slab model of the tetragonal ZrO₂ (112) surface (P42/nmc, free-standing, 8 cation layers), 3.6 × 3.6 × 5.2 Å cell setting, +1.5% equibiaxial strain, adsorbate-free by r2SCAN+rVV10 (remark: not checked against measurements) → in-plane stress σ along the 5.16 Å cell vector (bulk reference at the same strain, + tensile, − compressive) 6.50 GPa, σ_yy of the identically strained bulk (in-plane y ⊥ 5.16 Å lattice vector, tensile > 0) 1.47 GPa, magnitude of σ_xy in the identically strained bulk (x along the 5.16 Å cell edge, y in-plane) 0.05 GPa